Simulation summary

CsGaS2-mC16 (No. 15)
functional: QSGW
calculated band-gap energy: 5.93 eV

triclinic CoSn3O7 (No. 2)
functional: HSE
calculated band-gap energy: 1.91 eV

orthorhombic ZnBe2Te3 (No. 36)
functional: r2SCAN+rVV10
calculated band-gap energy: 2.29 eV

MgGeP2 (I-42d)
functional: r²SCAN
calculated band-gap energy: 1.73 eV
measured: MgGeP2 (sphalerite, F-43m): band gap 2.0 eV

hexagonal SnH6C2P2O6 (No. 173)
functional: HSE
calculated band-gap energy: 6.52 eV

monoclinic CsGaTe2 (No. 15)
functional: r2SCAN+rVV10
calculated band-gap energy: 1.82 eV

monoclinic RbSr3Cu11CoO16 (No. 8)
functional: HSE
calculated band-gap energy: 1.65 eV

tetragonal Rb6Mg5Br2Cl14 (No. 107)
functional: DD-RSH-CAM with spin-orbit coupling
calculated band-gap energy: 6.95 eV